DFT results

r²SCAN+rVV10 on rescaled rev-vdW-DF2 geometries run on C49-TiSi₂(021), Si-terminated, with one Si at 5.1 Å depth replaced by Nb, axes a < c < b (remark: the same calculation in rev-vdW-DF2 missed its lab check on pure metals; the real surface would probably be partly covered by its own adatoms) finished: substitution energy (Nb taken from solid Nb, Si returned to solid Si) = 2.22 eV